crystal, symmetry, method, MLFF Reuss bound on the bulk modulus at T = 300 K [GPa]
Cs4SnTe4, I-42m, "a learned potential, Reuss's bound at 300 K, on a structure that the potential relaxed and DFT didn't", 12.5
In5Al7O18, P-31m, "a learned potential, Reuss's bound at 300 K, on a structure that the potential relaxed and DFT didn't", 212.6
Cu3Au-type ZrIr3, -, "a learned potential, Reuss's bound at 300 K, on a structure that the potential relaxed and DFT didn't", 282.1
Sr2HfS4, Pbam, "a learned potential, Reuss's bound at 300 K, on a structure that the potential relaxed and DFT didn't", 58.4